{"formula": "HfMoSe4", "sg": "Cm", "xc": "r²SCAN+D3(BJ)", "ΔH_f [eV per atom]": -0.94}
{"formula": "CaBi2NbO6", "sg": "R3", "xc": "SevenNet-l3i5 (machine-learned potential)", "ΔH_f [eV per atom]": -1.95}
{"formula": "Nb5Te2", "sg": "I4/mmm", "xc": "vdW-DF3-opt1", "ΔH_f [eV per atom]": -0.22}
{"formula": "Y2Pd12BiAs", "sg": "I4/mmm", "xc": "DFT (PBEsol)", "ΔH_f [eV per atom]": -0.52}
{"formula": "COS", "sg": "R3m", "xc": "r²SCAN+D3(BJ)-ATM", "ΔH_f [eV per atom]": -0.60}
{"formula": "Li2YScS4", "sg": "P2/m", "xc": "DFT (PBEsol)", "ΔH_f [eV per atom]": -1.88}
{"formula": "Cu4Ag", "sg": "I4/m", "xc": "r2SCAN meta-GGA", "ΔH_f [eV per atom]": 0.08}
{"formula": "LiIn2GaI4", "sg": "P2/m", "xc": "GAM", "ΔH_f [eV per atom]": -0.72}
{"formula": "Sn3Ge", "sg": "I-42d", "xc": "SevenNet-0 (machine-learned potential)", "ΔH_f [eV per atom]": 0.08}
{"formula": "NaBiZr2O6", "sg": "C2/m", "xc": "r2SCAN meta-GGA", "ΔH_f [eV per atom]": -2.67}
{"formula": "MnRh2Ge4", "sg": "P4/mmm", "xc": "DFT-LDA", "remark": "doubtful: it includes the strain energy of another functional's geometry", "ΔH_f [eV per atom]": -0.24}
{"formula": "Al3In3N3P2As", "sg": "P1", "xc": "DFT (PBEsol)", "ΔH_f [eV per atom]": -0.37}
{"formula": "MgAg2SiS2Se2", "sg": "C2", "xc": "MS0", "ΔH_f [eV per atom]": -0.60}
{"formula": "Ti3Cu2Ga3", "sg": "P-62m", "xc": "r2SCAN meta-GGA", "ΔH_f [eV per atom]": -0.33}
{"formula": "AlB3P3As", "sg": "Cm", "xc": "PET-OMat-S (machine-learned potential)", "ΔH_f [eV per atom]": -0.13}
{"formula": "In4TeS3", "sg": "P21", "xc": "r2SCAN meta-GGA", "ΔH_f [eV per atom]": -0.60}
{"formula": "LiNi2IO6", "sg": "R3", "xc": "DFT (PBEsol)", "ΔH_f [eV per atom]": -0.90}
{"formula": "Y2HfTaZn12", "sg": "P-6m2", "xc": "MACE-MPA-0 (machine-learned potential)", "ΔH_f [eV per atom]": -0.19}
{"formula": "HfVSeTe3", "sg": "Pm", "xc": "r2SCAN meta-GGA", "remark": "doubtful: it includes the strain energy of another functional's geometry", "ΔH_f [eV per atom]": -0.82}
{"formula": "Nb2CS2", "sg": "R-3m", "xc": "BEEF-vdW", "remark": "doubtful: it includes the strain energy of another functional's geometry", "ΔH_f [eV per atom]": -0.94}
{"formula": "LaCuAuSn2", "sg": "I-4m2", "xc": "DFT (PBEsol)", "ΔH_f [eV per atom]": -0.53}
{"formula": "Ti2Co3NiSi4", "sg": "C222", "xc": "HSE06 hybrid DFT", "ΔH_f [eV per atom]": -0.50}
{"formula": "Ni7Pd2", "sg": "P-62m", "xc": "HSE06 hybrid DFT", "remark": "doubtful: the cell isn't fully relaxed", "ΔH_f [eV per atom]": -0.04}
{"formula": "PtAgCu2Al6", "sg": "P3m1", "xc": "r2SCAN meta-GGA", "ΔH_f [eV per atom]": -0.36}